DFT results

(0001) surface of fluorinated α-Al₂O₃, 10.2 F atoms/nm², reaction Al(C2H5)* + F* + C2H6(g) → Al(C2H5)2* + HF(g) at a top Al atom (originally bonded to 3 F and 3 O), surface: rebuilt, cell area: 1.37 nm² / RPBE//r2SCAN+rVV10 (remark: not checked against measurements; a state may be metastable; the starting site has a lower form; the surface has many rebuilt forms, and lower ones may exist) / reaction energy of ligand uptake: 3.09 eV